Q: What does PET-MAD-S 1.6 (machine-learned potential) give for SrSn2S3 (P-3m1)?
A: The bulk modulus B_0 is 54 GPa.

Task: estimate the PET-OMat-S (machine-learned potential) result for Pb7SnSe8 (P4/mmm, tetragonal).
Answer: Hill shear modulus 22.46 GPa, aggregate Young's modulus Y (VRH) 57.36 GPa, elastic modulus C11 107.0 GPa, elastic modulus C12 10.64 GPa, elastic modulus C13 10.65 GPa and elastic modulus C33 107.4 GPa

Q: What does HSE06+D3(BJ) give for CdAl2SnO6 (P-3m1, trigonal) (remark: doubtful: it includes the strain energy of another functional's geometry)?
A: The E_f is -2.12 eV per atom.

Task: estimate the r²SCAN result for PbSe2 (Pa-3, cubic) (-1.2% (111) biaxial strain).
Answer: lowest Γ-point phonon frequency excluding acoustic modes (imaginary reported as negative) 14.84 cm^-1

Task: estimate the r²SCAN+D3(BJ) result for AlTe (P-3m1, trigonal).
Answer: volume per atom 31.4 Å3/atom

Task: estimate the r²SCAN result for LiNbRhIn (F-43m, cubic).
Answer: E_f -0.46 eV per atom

Q: What does LDA+U give for Sr2Cr3As2O2 (I-4m2, tetragonal) (at 8 GPa)?
A: The magnetization M is 0.34 μB/atom.

Task: estimate the optB88-vdW result for Ca2YMg3 (P4/mmm, tetragonal).
Answer: volume per atom 29.2 Å3/atom

Task: estimate the r²SCAN result for CsSrBiBr6 (P312) (-1.6% biaxial strain in the (11-20) plane).
Answer: volume per atom 44.6 Å3/atom

Task: estimate the PET-OMAD-S (machine-learned potential) result for Mo3TiC2Sn2 (P3m1, trigonal) (remark: without LO-TO splitting).
Answer: maximum zone-center phonon frequency (no LO-TO splitting) 644 cm^-1

Q: What does SevenNet-0 (machine-learned potential) give for AuIn2 (I4/mcm, tetragonal)?
A: The E_f is -0.16 eV per atom.
Experimentally, AuIn2 (Fm-3m) has a formation enthalpy of -18 kcal/mol (298.15 K).

Task: estimate the r²SCAN result for TaIrGe (F-43m, cubic) (+2% (110) biaxial strain).
Answer: volume per atom 18.2 Å3/atom